DFT results

Formula; Space group; Case; Method; Remark; Largest atomic spin magnetic moment [Bohr magnetons]
MoFeO₄Cl; P4/nmm; -; DFT-HSE06; not the ground state; 4.177
WZrMn₂O₈ (010); Cmmm; 10.5 Å slab; HSEsol; not the ground state; 3.529